Computed values

Q: What does r²SCAN+rVV10 give for bulk cubic perovskite LaNiO3 (at zero stress) (remark: not checked against measurements)?
A: The lattice constant a is 3.795 Å.

Task: estimate the GGA-PBEsol result for (Zn, Hf) co-doped layered hexagonal AlN with 25% Zn and 25% Hf on the cation sites, layers held flat (zero stress, one Al24Zn12Hf12N48 special quasirandom structure (SQS)) (remark: not checked against measurements).
Answer: lattice constant a 3.451 Å and lattice constant c 4.381 Å

Task: estimate the LDA result for wurtzite AlN with Zn on 8.33% of the cation sites and Ti on 8.33% of the cation sites ((0001) film at -1% biaxial strain, one quasi-random Al40Zn4Ti4N48 cell) (remark: not checked against measurements).
Answer: lattice constant a 3.088 Å and lattice constant c 4.989 Å

Q: What does GGA-PBEsol give for Pca2₁ Hf0.25Zr0.75O2 with 6.25% Ge on the cation sites (zero stress, one Zr23Hf7Ge2O64 special quasirandom structure (SQS)) (remark: not checked against measurements)?
A: The lattice constant a is 5.274 Å, the lattice constant b is 5.024 Å and the lattice constant c is 5.053 Å.